Crystal; System; Method; Remark; Result
the reaction SiH2OH* → SiHOH* + H* on Mo(110); -; optB88-vdW//rev-vdW-DF2; the same calculation in rev-vdW-DF2 missed its lab check; Ea from the adsorbed reactant 0.10 eV
reaction cyclo[C(C)CCHC(CC)CHCH]* → CCHC(CC)CHCHCC* on Ru(0001) precovered with 9.8 O per nm²; A = 1.02 nm²; r²SCAN+rVV10//rev-vdW-DF2; "the same calculation in rev-vdW-DF2 missed its lab check on clean surfaces' barriers; the layer rearranges into a higher form than its reference, and a lower one may exist"; Ea from the adsorbed reactant 1.28 eV
reaction N2* → 2 N* on Si/Ti-terminated C54-TiSi2(131) (axes a < b < c); -; optB88-vdW//rev-vdW-DF2; the same calculation in rev-vdW-DF2 missed its lab check; "Ea from the adsorbed reactant 0.63 eV; energy of the activated complex relative to the reactant in the gas phase -0.19 eV"
F-transfer step from adsorbed BF2 to the Rh(111) surface, BF2* → BF* + F*; -; RPBE//rev-vdW-DF2; -; Ea from the adsorbed reactant 1.02 eV
HCN* → CN* + H* on the Si-terminated NiSi2(111) surface; -; optB88-vdW//rev-vdW-DF2; the same calculation in rev-vdW-DF2 missed its lab check; "Ea from the adsorbed reactant 0.82 eV; energy of the activated complex relative to the reactant in the gas phase -0.04 eV"
surface reaction Si2* → 2 Si* over the Al-terminated (110) plane of Al3Ti; -; optB88-vdW//rev-vdW-DF2; the same calculation in rev-vdW-DF2 missed its lab check; Ea from the adsorbed reactant 0.26 eV
the reaction Mo(CO)6* → Mo(CO)5* + CO* on Si-terminated tetragonal MoSi2(112) precovered with 2.4 Cl per nm²; 1.65 nm² cell; r²SCAN+rVV10//rev-vdW-DF2; the same calculation in rev-vdW-DF2 missed its lab check on clean surfaces' barriers; "Ea from the adsorbed reactant 0.58 eV; Ea of the reverse step, with the products adsorbed apart as the reference 1.36 eV; energy of the activated complex relative to the reactant in the gas phase -0.02 eV"
the reaction AlH3Br* → AlH3* + Br* on Al-terminated γ-TiAl(110); -; r²SCAN+rVV10//rev-vdW-DF2; "the same calculation in rev-vdW-DF2 missed its lab check; a bond is so stretched that an adsorbate may be little more than its pieces; the slab's lower magnetic state isn't used"; Ea from the adsorbed reactant 0.70 eV